We ran HSE06 on substitutional Ga on an Hf site near the amorphous HfO2/amorphous In3GaZn2O8 interface (interface 1, depth 5.8 Å into a-HfO2, 6 oxygen neighbors) (remark: one site in one model) and found that its net spin magnetic moment in charge state 0 is 1 μB, its shortest bond length of the Ga atom, to O, charge state 0 is 1.917 Å, its IAO atomic charge of Ga for the defect in charge state 0 is 1.04 e and its Hirshfeld spin on the main spin-bearing atom, O, q = 0 is 0.61 μB.
When an ordered monolayer of the thiol C8H18S (R-SH → RS* + ½ H2, R = octyl) on bare TiC(100) surface (grafting density 4.29 molecules/nm², 2 per simulation cell) is calculated with BEEF-vdW on rev-vdW-DF2 geometries (remark: not checked against measurements), the average reaction energy per adsorbate (uncoated surface and gas as reference, negative = favourable) is -0.73 eV and the Φ_bare is 4.65 eV.
We ran RPBE ΔSCF on r2SCAN+rVV10 geometries on a surface Pd atom (bonded to 9 Pd, and to O of the adsorbate; level with the adsorbate-free surface's top heavy atom; one of 3 alike) beside reacted H2O2 (split into 2 × OH (on Pd)) on uncovered (111) face of palladium (adsorption density 0.95 nm⁻²) (remark: other products may be lower) and found that its Pd 3d5/2 core-level binding energy relative to E_F (calibrated against one experimental peak) is 335.27 eV and its XPS chemical shift of Pd 3d5/2 from the substrate component is 0.18 eV.
We ran BEEF-vdW on rev-vdW-DF2 geometries on an ordered monolayer of the carboxylic acid C13H26O2 (R-COOH → RCOO* + ½ H2, R = dodecyl) on clean Pt(111) single-crystal surface (grafting density 4.28 molecules/nm², 2 per simulation cell) (remark: not checked against measurements) and found that its average reaction energy per adsorbate (uncoated surface and gas as reference, negative = favourable) is -0.69 eV and its Φ_bare is 5.92 eV.
We ran r2SCAN ΔSCF on r2SCAN+rVV10 geometries on a surface Si atom (bonded to Cl and 2 Ge, and to N of the adsorbate; 1.9 Å below the adsorbate-free surface's top heavy atom) beside reacted NF3 (split into FN (on Ge and Si), F (on Si) and F (on Ge)) on Si0.5Ge0.5(100)-(2×1) slab whose dimer atoms each carry one Cl (adsorption density 0.82 nm⁻²) (remark: one random arrangement of the alloy; other products may be lower) and found that its Si 2p3/2 BE (vs. E_vac of the adsorbate-free surface, one-point calibration to experiment) is 106.46 eV, its XPS chemical shift of Si 2p3/2 from the substrate component is 1.15 eV, its initial-state contribution to the Si 2p3/2 core-level shift relative to the substrate peak is 0.65 eV and its final-state contribution to the Si 2p3/2 core-level shift relative to the substrate peak is 0.50 eV.
We ran r2SCAN+rVV10//rev-vdW-DF2 on the adsorbed-state dissociation Al(N(CH3)2)Cl2* → AlCl2* + N(CH3)2* on RuAl(110) terminated by both Al and Ru (remark: the same calculation in rev-vdW-DF2 missed its lab check; the slab's lower magnetic state isn't used; the top lies below the separated reactants or products) and found that its energy barrier for the surface reaction from the adsorbed initial state is 0.60 eV and its apparent activation energy relative to the gas-phase reactant is -2.40 eV.
We ran LDA on a perovskite SrHfO3 supercell of 8 formula units with 1 Sr replaced by Bi and another 1 by Li (most stable configuration found, stress-free, Pm symmetry, pseudocubic setting (a ≤ b ≤ c)) (remark: the same calculation in r2SCAN+rVV10 missed its lab check; the cell is polar, so this may be a frozen ferroelectric's response) and found that its soft phonon frequency for polarization along a is 48 1/cm, its soft-mode wavenumber along b is 189 1/cm, its ω_soft (E ∥ c) is 26 1/cm, its a-axis soft-mode contribution normalized to the a-axis ionic dielectric constant is 0.22, its soft-mode share of the b-axis lattice permittivity is 0.15 and its soft-mode fraction of the ionic dielectric constant along c is 0.74.
When gaseous AlMe(NMe3) (name: methyl(trimethylamine)aluminium) is calculated with binary-encounter-Bethe (BEB) theory on G0W0 levels//ωB97X-D3(BJ) (remark: not checked against measurements), the ionization rate constant K_iz for Maxwellian electrons at T_e = 2 eV is 2.4e-15 m³/s, the ionization rate constant K_iz for Maxwellian electrons at T_e = 3 eV is 1e-14 m³/s, the ionization rate constant K_iz for Maxwellian electrons at T_e = 5 eV is 4.2e-14 m³/s and the ionization rate constant K_iz for Maxwellian electrons at T_e = 10 eV is 1.7e-13 m³/s.
When a Zn atom (with a share of the trapped electrons; neighbours O at 1.93, 1.99 and 2.15 Å; nearest metal Zn at 2.36 Å; 2.96 Å from the defect) at interstitial H (charge -1; as a hydroxyl; nearest metals Zn at 2.2 Å, Zn at 2.5 Å, Zn at 2.6 Å, In at 2.8 Å and In at 2.9 Å) in amorphous In-Zn-O with In:Zn = 1:2 is calculated with r2SCAN ΔSCF (remark: not checked against measurements; a learned potential made the glass; it may ionize in a larger cell; metals trap two of the electrons, and in HSE06 such forms are almost never as stable as charge +1; without the cell's charged background, about 0.2 eV higher per unit of positive charge), the core-electron binding energy shift ΔCEBE of Zn 2p from the Zn mean in the defect-free film is -0.77 eV.
When one impact of a neutral 15 eV Ar atom on a-SiO2 with an areal Si-CH3 density of 4.1 per nm² (perpendicular incidence, aimed 0.1 Å off the highest Si atom, path 1.28 Å from H (1.7 Å above the top) and 1.40 Å from C (0.8 Å above the top), substrate at 0 K, depths from the host's highest atom, positive downward, negative above) is calculated with r2SCAN molecular dynamics (remark: the total energy wasn't well conserved; one trajectory, not a mean; a learned potential made the glass), the potential energy gain after 46.3 fs is 8.31 eV, the potential energy gain after 68.8 fs is 6.87 eV, the potential energy gain after 86.8 fs is 5.19 eV, the potential energy gain after 104.5 fs is 6.23 eV, the potential energy gain after 139 fs is 6.41 eV and the potential energy gain after 155.5 fs is 6.88 eV.
We ran r²SCAN on an O atom (bonded to 3 Zn; to 1 In and 3 Zn without the defect; 2.66 Å from the defect) at an O vacancy holding two H (charge 0; as two H on metals; the missing O was bonded to 3 In and 1 Zn; nearest metals In at 2.0 Å, Zn at 2.3 Å, In at 2.5 Å, In at 2.5 Å and Zn at 2.6 Å) in amorphous 2:1:3 indium-gallium-zinc oxide (remark: such values missed their lab check; a learned potential made the glass) and found that its nuclear quadrupole coupling constant C_Q of ¹⁷O is 3.92 MHz and its η_Q is 0.64.
We ran HSE06 on r2SCAN geometries on an O atom (bonded to 4 In; 3.13 Å from the defect) at an O vacancy (charge +2; the missing O was bonded to 1 In and 2 Ga; nearest metals Ga at 1.7 Å, Ga at 2.2 Å, In at 2.3 Å, Zn at 3.1 Å and In at 3.3 Å) in amorphous 2:1:1 indium-gallium-zinc oxide (remark: such values missed their lab check; a learned potential made the glass; includes a lasting rearrangement of the glass) and found that its nuclear quadrupole coupling constant C_Q of ¹⁷O is -2.63 MHz.
When Cr on La's site in hexagonal La2O3 [P-3m1] (net spin 1 μB at charge +4 and 0 μB at charge +3) is calculated with r²SCAN (remark: one charge would lose its carrier to a band; from an extrapolated curve; such values missed their lab check), the E_rel (q = +4, from the q = +3 geometry) is 0.60 eV and the Huang–Rhys factor S for relaxation in charge state +4 from the geometry of charge state +3 is 24.
We ran rev-vdW-DF2 on the reaction SiHOC(CH3)(CHC(CH3)(O))* → acac* + SiH* on Sc/Si-terminated ScSi(010) (axes c < a < b) (acac: acetylacetonate) and found that its O-Si bond length in the transition state (breaking bond) is 2.35 Å, its magnitude of the imaginary frequency at the transition state in the rigid-slab approximation is 187 1/cm, its net atomic Bader charges summed over the adsorbate in the transition state is -1.84 e and its change in forward activation energy on including zero-point energy is -0.04 eV.
We ran PBEsol ΔSCF on r2SCAN geometries on a Sc_{Zr}-V_{O} pair in m-ZrO2 (charge +1, on the O site with 3 Zr at 2.05 to 2.16 Å, atom: Sc with 6 O at 2.06 to 2.25 Å, part of the defect) (remark: such values missed their lab check, which had only other elements) and found that its Sc 2p core-level shift with respect to Sc_Zr in the -1 charge state is 0.40 eV.
When Cu on Nb's site in ferroelectric LiNbO3 [R3c] is calculated with G0W0 from r2SCAN + r2SCAN relaxation energies (remark: less sure for a partly filled d or f shell; the host's gap is unsure; a doubtful quasiparticle; not converged with the cell's size; not checked against measurements), the (3-/4-) thermodynamic transition level above the valence band edge is 4.66 eV.
When Ga hopping between interstitial positions in VN [P-6m2] is calculated with PBEsol on r2SCAN geometries (remark: not checked against measurements), the migration barrier in all three dimensions is 1.88 eV and the dissolution energy of Ga at the rate-limiting saddle point (reference: bulk gallium) is 12.62 eV.
When randomly placed Ga atoms on Mo sites in Mo [Im-3m] (12.0 per 100 lattice sites) is calculated with PBEsol, the r.m.s. atomic displacement √⟨u²⟩ relative to the lattice sites is 0.05 Å and the ε₁,max over all cells, relative to the perfect crystal at equal volume, ±2 points is 0.2 %.
When the etch step (*Ge)SiF3 → *GeF + SiF2(g) (SiF2 leaving) on Ge(111) with a single hydrogen atom chemisorbed on each first-layer germanium atom (simulation cell of 1.25 nm²) is calculated with HSE06-D3(BJ)//r2SCAN+rVV10 with a ωB97M-V cluster correction (remark: r2SCAN+rVV10 missed its lab check on desorption), the reaction energy for infinitely separated products is 2.83 eV and the energy required to desorb the volatile reaction product is 0.39 eV.
When Na_{i} in hexagonal MoTe2 is calculated with r2SCAN+rVV10 with HSE06 band edges + a hydrogenic model with r2SCAN's band mass (remark: a lower state may be missing), the (+/0) thermodynamic transition level above the valence band edge is 1.16 eV and the (+/0) thermodynamic transition level below the conduction band edge is 0.03 eV.
We ran ωB97M-V/SMD//B3LYP-D4 on the second intermediate in the aqueous cleavage of the Si-O bond of Si(OSi(OH)3)2(OH)-OSi(OH)3 (a cluster model of SiO2) by water (helped by H3PO4) (3 further explicit waters, etchant at 1 mol/L, associative path; at this point: adduct) and found that its Si(central)–O(leaving) Wiberg index is 0.41, its net atomic charge of the silicon centre from intrinsic atomic orbitals is 1.91 e and its IAO charge on the leaving O is -0.85 e.
We ran r²SCAN on ordered V-for-W substitution (1 per 16 W sites) in W [Im-3m] (charge-neutral W15V cell with Pm-3m symmetry) and found that its lattice constant a_avg expressed for the parent unit cell is 3.156 Å.
When the gas-phase formation of SiH2ISiHCl2 and HI from SiH2I2 and SiH2Cl2 by silylation is calculated with r2SCAN-D4//ωB97X-D3(BJ) (remark: not checked against measurements), the activation enthalpy at 298 K relative to the separated reactants on the singlet surface is 187.7 kJ mol⁻¹.
We ran r²SCAN on a Na_{Sn}-H_{i} pair in tetragonal SnO (charge 0, C1 symmetry, atom: the defect's H, with 1 O and 1 Na as neighbours) and found that its on-site force constant along the stiffest axis (all other atoms fixed) is 39.7 eV/Å², its on-site force constant along the intermediate principal axis (all other atoms fixed) is 3.05 eV/Å², its on-site force constant along the softest direction (all other atoms fixed) is 2.10 eV/Å² and its ΔZPE (H − D, harmonic approximation) is 87 meV.